{"formula": "K2B12H12", "sg": "Fm-3", "xc": "r2SCAN", "electronic contribution to the dielectric constant": 2.56, "ionic permittivity": 1.80, "index of refraction (n)": 1.60, "refractive index anisotropy (Δn)": 0.000, "below-gap reflectance": 0.053, "electronic polarizability [Å³ per formula unit]": 24.0}